Simulation summary

the reaction Zr(CH3)CpCl2* → ZrCpCl2* + CH3* on Al-terminated D023-ZrAl3(110) was studied in rev-vdW-DF2 (remark: this method missed its lab check), where its activation energy (E_a) relative to the adsorbed reactant state equals 0.05 eV.
Within PBEsol on HSE06 geometries, Ga replacing Al adjacent to an Al vacancy in alpha-Al2O3 (charge -1, spin 1, about C1 symmetry, nucleus: Al with 6 O at 1.83 to 1.96 Å, 8.25 Å from the atom with the most spin) is found to have an e²qQ/h of ²⁷Al of -2.17 MHz and a Voronoi spin population of the atom of -0.004 electrons.
a slab model of the monoclinic HfO2 (001) surface (P21/c, free-standing, 6 cation layers) (2×1, no adsorbates, 1 La_Hf + 1 F_O / 53 Å², dopants in the outermost cation layer) was studied in r2SCAN+rVV10 (remark: not checked against measurements), where its nearest La–F separation equals 2.72 Å and its mean bond-vector change far from the dopant atoms equals 0.01 Å.
Within optB88-vdW on rev-vdW-DF2 geometries, an ordered monolayer of the alcohol C10H5F17O (R-OH → RO* + ½ H2, R = 1H,1H,2H,2H-perfluorodecyl) on bare Co(0001) (3.17 molecules per nm², 1 per cell) (remark: not checked against measurements; noisy by about 0.05 eV) is found to have a work function of the bare surface of 5.24 eV.
Within r2SCAN ΔSCF on r2SCAN+rVV10 geometries, a surface Al atom (bonded to H and 3 N; 1.9 Å below the adsorbate-free surface's top heavy atom) beside intact adsorbed SiH4 on AlN(0001) with 75% F coverage relative to the top-layer Al sites (adsorbed at an areal density of 1.00/nm²) (remark: its lab check passed, but had no case like this; the slab has an unscreened polarization field; the slab's own field lowers the top's lines by roughly 0.55 eV against the substrate's; a bond of the surface opens) is found to have a ΔBE(Al 2p3/2) vs. the substrate peak of 0.27 eV and an initial-state contribution to the Al 2p3/2 core-level shift relative to the substrate peak of 0.20 eV.
A Ga atom (with a share of the trapped electrons; neighbours O at 1.92, 2.03, 2.10 and 2.14 Å; nearest metal Ga at 2.52 Å; 2.58 Å from the defect) at an O vacancy holding one H (charge -1; as H on metal; the missing O was bonded to 3 Ga; nearest metals Ga at 2.0 Å, Ga at 2.0 Å, Ga at 2.6 Å, Ga at 2.7 Å and Ga at 3.0 Å) in am-Ga2O3 was studied in LAK ΔSCF on r2SCAN geometries (remark: not checked against measurements; a learned potential made the glass; metals trap two of the electrons; without the cell's charged background, about 0.2 eV higher per unit of positive charge), where its Ga 2p core-level shift (CLS) from the mean Ga binding energy in the pristine film equals -0.29 eV.
anatase-phase TiO2 in which 1 Ga and 1 V replace Ti atoms in a cell of 16 formula units (most stable arrangement identified, P1 cell fully relaxed at 0 GPa) was studied in r2SCAN+rVV10 (remark: not checked against measurements), where its mean bond distance around Ti equals 1.943 Å, its minimum Ti bond distance d_min equals 1.821 Å, its effective CN of Ti atoms equals 5.9, its largest deviation of Ti from its ideal lattice site equals 0.17 Å, its mean bond distance around V equals 1.832 Å and its minimum V bond distance d_min equals 1.694 Å.
A Ru atom (in C10H9Ru; bonded to 10 C, and to Pt of the surface) of the adsorbed product of the step RuCp2 → C10H9Ru* + H* (RuCp2 dissociates at a C-H bond of a ring) on Pt(111)-(2×2) with 0.25 ML of O in fcc sites (adsorbed at an areal density of 0.94/nm²) was studied in PBEsol ΔSCF on r2SCAN+rVV10 geometries (remark: its lab check passed, but had no case like this; the program warned about the relaxation's electronic state; its calibration, in a metal, may not carry over; the product may have lower forms; less sure for a transition metal in a compound), where its Ru 3d5/2 binding energy (referenced to the Fermi level, calibrated to one measured line) equals 280.45 eV.
a shorted capacitor of wurtzite AlN (0001) between W(110) electrodes (8 cation planes thick, bcc W strained to fit the film, abrupt single-domain model, polarized from bottom to top, with one N vacancy in the outermost layer at the bottom interface, one per 42 Å², neutral cell) was studied in RPBE on r2SCAN+rVV10 geometries (remark: not checked against measurements), where its VFE (uncorrected, relative to N2 at 0 K) equals 2.32 eV.
Hf replacing In adjacent to W replacing In in InGaZnO4 (P2/m) (ordered cations, on the In site with 6 O neighbours (mean 2.19 Å) and the In site with 6 O neighbours (mean 2.19 Å), spin 1 μB at q = +3 and 2 μB at q = +2, metastable configuration at q = +3) was studied in DD-r2SCAN (remark: the pair isn't bound at some charges; such values missed their lab check), where its Franck–Condon shift d_FC in charge state +3, from the geometry of charge state +2 equals 0.97 eV, its electron–phonon coupling strength (Huang–Rhys factor) in charge state +3, from the geometry of charge state +2 equals 23, its effective phonon energy ħΩ in charge state +3, along the +3/+2 configuration coordinate equals 37 meV, its Franck–Condon shift d_FC in charge state +2, from the geometry of charge state +3 equals 1.01 eV, its electron–phonon coupling strength (Huang–Rhys factor) in charge state +2, from the geometry of charge state +3 equals 25 and its effective phonon energy ħΩ in charge state +2, along the +3/+2 configuration coordinate equals 35 meV.
Within r2SCAN with semicore states, an O atom (bonded to 1 In and 2 Ga at 1.83 to 2.07 Å) in In-Ga-Zn oxide (amorphous, 1:4:1 metal atomic ratio) (quenched structure 8, no defects) (remark: such values missed their lab check; a learned potential made the glass) is found to have an electric quadrupole coupling constant C_Q of the O-17 nucleus of 5.87 MHz.
Within HSE, a Ge vacancy in alpha-quartz GeO2 (P3121) (net magnetization 0 μB (q = 0), 1 μB (q = -1), metastable geometry for q = -1) (remark: one charge is never the lowest (negative U)) is found to have a (0/1-) thermodynamic transition level above the valence band edge of 5.11 eV and a (0/1-) thermodynamic transition level below the conduction band edge of 0.48 eV.